Simulation summary

GaRh₂BaAs in I4mm, Sn at the Ga position, 1 of 5 replaced by MS0 (remark: doubtful: it includes the strain energy of another functional's geometry) -> ΔE_sub 0.39 eV
In₃Ag₃Ni₄ in P3̄m1, Pb at the In position (11-fold site), 1 of 9 replaced by GGA-PBEsol -> ΔE_sub 0.39 eV
chalcopyrite zinc tin diarsenide, Pb at the Sn position, 1 of 8 replaced by GGA-PBEsol -> ΔE_sub 0.67 eV
Sc4SbS2 in P21/m, Se substituting for S, 1 in 8 by GAM (remark: doubtful: it includes the strain energy of another functional's geometry) -> ΔE_sub 0.87 eV
TaW3S6Se2 in Pmm2, As substituting for Se, 1 in 4 by OFR2 (remark: doubtful: it includes the strain energy of another functional's geometry) -> ΔE_sub 1.64 eV
ordered In₀.₅Ga₀.₅As₀.₇₅Sb₀.₂₅ in Pmm2, Zn at the Ga position (next to 4 As), 1 of 8 replaced by r2SCAN+SOC (remark: doubtful) -> ΔE_sub 0.34 eV
Sn₃TaS₄Se₄ in P2/m, I at the Se position (next to 3 Sn), 1 of 8 replaced by rVV10 -> ΔE_sub -0.33 eV
ZrHfCS in P6̄m2, N at the C position, 1 of 8 replaced by PET-MAD-S 1.6 (machine-learned potential) -> ΔE_sub -1.24 eV